Formula & Case & Method & Remark & Cl 2p3/2 core-electron binding energy shift (ΔCEBE) relative to Cl bound to Si in an isolated Si2Cl6 molecule [eV] \\
\hline
bare Si(100) in the p(2×2) buckled-dimer reconstruction & Cl atom (in Cl2Si; bonded to Si; one of 2 alike) of the adsorbed product of the step SiCl3* → SiCl2* + Cl* (earlier: Si2Cl6 dissociates at its bond to SiCl3; SiCl3 = trichlorosilyl), adsorption density 0.85 nm⁻² & PBEsol ΔSCF on r2SCAN+rVV10 geometries & not checked against measurements; the product may have lower forms & -2.28 \\